non-crystalline WO$_{3}$, reaction W-O + NH3 → W-NH2 + H-O of one molecule with one W-O bond, at one 1.93 Å bond picked as typical, with the attacked W bonded to 6 O, and the leaving O to 2 W at an angle of 109° to the bond, with the molecule beside it, before it reacts
functional: r2SCAN+rVV10
remark: a learned potential made the glass; its cells are open ones, with large voids
partial charge of the attacked tungsten from Bader analysis: 3.04 e
Bader charge q(O) of the leaving atom: -1.03 e
q$_{Bader}$(N of the molecule): -1.20 e
partial charge (Bader) on the transferred H: 0.50 e